Gd(NO3)(OH)2 (P21) by BEEF-vdW -> lattice constant a 6.522 Å, lattice constant b 3.788 Å, lattice constant c 8.039 Å, cell angle β 95.75 degrees
red bronze Mo3KO9 (No. 12) by LAK -> lattice constant a 14.452 Å, lattice constant b 7.661 Å, lattice constant c 6.437 Å, cell angle β 92.97 degrees